YInN2 (space group Pmma)
functional: r2SCAN
mass density: 6.04 g/cm^3
energy relative to competing phases: 109 meV/atom
cohesive energy: 4.94 eV atom⁻¹

NbSbAs2O8 (space group Pc), no spin
functional: r2SCAN+rVV10
mass density: 5.33 g/cm^3
cohesive energy: 4.99 eV atom⁻¹